Computed values

BaSrAgCuO$_{4}$ [Pmmm, no. 47], +3.6% shear strain between [100] and [001] / PBEsol+DMFT / largest lasting moment of a d shell in the paramagnet: 0.016 μB / largest instantaneous moment of a d shell: 0.392 μB / mass enhancement of the quasiparticles: 1.004
Cs2MnBr4 [I4/mmm] / PBEsol+DMFT (remark: not the ground state) / largest lasting moment of a d shell in the paramagnet: 4.870 μB / largest instantaneous moment of a d shell: 4.883 μB
titanium nitride bromide [R$\bar{3}$m, no. 166], +1.5% biaxial strain in the (0001) plane / PBEsol+DMFT / largest lasting moment of a d shell in the paramagnet: 0.045 μB / largest instantaneous moment of a d shell: 1.312 μB
titanium carbide [P6$_{3}$/mmc, no. 194] / PBEsol+DMFT / largest lasting moment of a d shell in the paramagnet: 0.061 μB / largest instantaneous moment of a d shell: 1.466 μB / mass enhancement of the quasiparticles: 1.056